compound & symmetry & system & method & remark & result \\
\hline
gas-phase reaction YMe3 + NH3 → YMe2(NH2) + CH4 & - & - & PBE0-D3(BJ) & not checked against measurements; the reactants first form a complex; the barrier from the reactants' complex may be much higher & H$_{TS}$ − ΣH(separated reactants) at 298 K, one step -71.3 kJ mol⁻¹; S(TS) − ΣS(separated reactants) at 298 K and 1 bar, one step -143 J/(mol K) \\
Os (hcp) bicrystal with a (10$\bar{1}$5) symmetric tilt boundary, rotation axis [1$\bar{2}$10] & - & - & PBEsol & the same calculation in r2SCAN missed its lab check & grain-boundary energy, γ$_{GB}$ 2.365 J/m2 \\
aqueous reaction Si(NH2)3(N(CH3)(SiH3)) + H3PO4 → SiH3(NHCH3) + Si(NH2)3(OP(O)(OH)2) & - & undissociated molecules at 1 mol/L in pure water, no explicit solvent & LC-ωPBE-D3(BJ)/SMD//B3LYP-D4 & checked against only a few measurements & ΔG at 25 °C -87.2 kJ mol⁻¹ \\
interstitial hydrogen in amorphous gallium zinc oxide (Ga:Zn = 1:2) & - & 156-atom sample no. 1 & HSE06 + transition-state theory with r2SCAN prefactors & a learned potential made the glass; the activation energy is too high, to judge by measurements & log10 of the defect diffusion coefficient in cm²/s for charge state +1 at 100 °C -18.0; log10 of the defect diffusion coefficient in cm²/s for charge state +1 at 200 °C -14.6; log10 of the defect diffusion coefficient in cm²/s for charge state +1 at 300 °C -12.4; log10 of the defect diffusion coefficient in cm²/s for charge state +1 at 400 °C -10.9 \\
amorphous 2:2:1 indium-gallium-zinc oxide & - & Zn atom (bonded to 4 O; 3.29 Å from the defect) at interstitial H (charge -1; as H on metal; nearest metals Ga at 1.6 Å, In at 2.5 Å, Zn at 3.3 Å, Zn at 3.3 Å and In at 3.3 Å) & HSE06 on r2SCAN geometries & such values missed their lab check; a learned potential made the glass; usually not the lowest form at this charge & ⁶⁷Zn C_Q 28.7 MHz \\
near-interfacial V_O in an amorphous HfO$_2$/InGaZnO$_4$ bilayer, both layers amorphous & - & 1.0 Å into the amorphous InGaZnO4 from interface 1, total charge +1, reaction: H in the O vacancy → the vacancy + H on a nearby anion & HSE06 + transition-state theory with a kT/h prefactor & one path at one site in one model; may include a change elsewhere in the stack; not checked against measurements & order of magnitude, log10(k/s⁻¹), of the forward rate with zero-point vibrational energy correction at 125 °C 5.8; order of magnitude, log10(k/s⁻¹), of the forward rate with zero-point vibrational energy correction at 400 °C 8.9 \\
CuAl$_2$ (copper dialuminide) & I4/mcm, no. 140 & tungsten-for-copper substitution, rich limits set by the pure elements or spontaneous vacancies, ignoring other compounds & r2SCAN & not checked against measurements & defect formation energy of dissolved W, Cu-rich chemical potentials, bulk W reference 1.90 eV; defect formation energy of dissolved W, Al-rich chemical potentials, bulk W reference 1.42 eV \\
C vacancy near the interface of SiO2 on 4H-SiC(11-20) & - & 3.8 Å into the 4H-SiC from interface 2, at a site bonded to 4 Si & TASK & one site in one model; a metastable level in HSE06; a nearby site is lower; a lower state of another sort isn't counted; the same calculation in HSE06 missed its lab check & thermodynamic charge-state transition energy (+2/+1) measured from the valence band top of 4H-SiC 1.18 eV \\
4H-carborundum & - & silver-for-carbon substitution, 4H polytype, hexagonal (h) C site, charge +3, no free-carrier scattering, 1e20 defects/cm³, 300 K, relaxation-time approximation & HSE06 (partly with r2SCAN force constants) + T-matrix and Boltzmann transport & the same calculation in r2SCAN missed its lab check on dopants that give free carriers; the defect's scattering is probably a little low; from a small supercell, whose images affect the defect strongly & frequency below which phonons contribute 50% of κ$_L$ 4.8 THz; phonon mean-free-path threshold below which 50% of heat conduction occurs 290 nm \\
2H-tungsten(IV) selenide & - & chlorine-for-selenium substitution & DD-RSH-CAM & not converged with the cell's size; this method missed its lab check & (0/+1) donor level above the valence band 1.22 eV; (0/+1) donor level below the conduction band 0.29 eV \\
gas-phase reaction TeCl(OMe) → TeCl + OMe & - & - & a collision-limit estimate on ωB97M-V//PBE0-D3(BJ) & not checked against measurements; spin-orbit coupling is treated only roughly & log₁₀ of the upper-bound high-pressure-limit rate coefficient in s⁻¹ at 200 °C -5.7; log₁₀ of the upper-bound high-pressure-limit rate coefficient in s⁻¹ at 300 °C -1.7; log₁₀ of the upper-bound high-pressure-limit rate coefficient in s⁻¹ at 400 °C 1.1 \\
*CHCHCHC → *CCHCHC + *H over Ni(111) & - & - & r2SCAN+rVV10//rev-vdW-DF2 & not checked against measurements & reaction energy at infinite separation of the adsorbed species -0.01 eV \\